According to HSE06, an aluminum–lanthanum defect pair (Al_Hf–La_Hf) in monoclinic HfO2 (charge -1, spin 1/2, about C1 symmetry, nucleus: Hf with 7 O at 2.06 to 2.21 Å, 3.06 Å from the atom with the most spin) (remark: this charge is never the stable one; the isotropic part lacks core polarization) has an isotropic ¹⁷⁷Hf hyperfine coupling a of -9.59 MHz and an axial ¹⁷⁷Hf hyperfine coupling b (A∥ = a + 2b) of -0.45 MHz.